First-principles data

formula  symmetry  case  functional  remark  log₁₀ cv for 50% S trapping at 100 °C (cv in vacancies per host atom)  log₁₀ cv for 50% S trapping at 400 °C (cv in vacancies per host atom)  log₁₀ cv for 50% S trapping at 800 °C (cv in vacancies per host atom)
W  Pm-3n  S bound to a monovacancy, the lowest of the inequivalent W sites  PBEsol on rescaled r2SCAN geometries  not checked against measurements  -78.2  -43.7  -27.7